Calculations on CaFe4O12Sr3 [Amm2] with r²SCAN+U yield a mean Bader effective charge QB of Sr of 1.63 e, a mean Bader effective charge QB of Ca of 1.64 e, a mean Bader effective charge QB of Fe of 1.97 e and a mean Bader effective charge QB of O of -1.20 e. Calculations on HKO8P2Zr [P2/c] with r2SCAN meta-GGA yield a mean Bader effective charge QB of K of 0.90 e, a mean Bader effective charge QB of Zr of 2.83 e, a mean Bader effective charge QB of H of 0.67 e, a mean Bader effective charge QB of P of 3.90 e and a mean Bader effective charge QB of O of -1.53 e.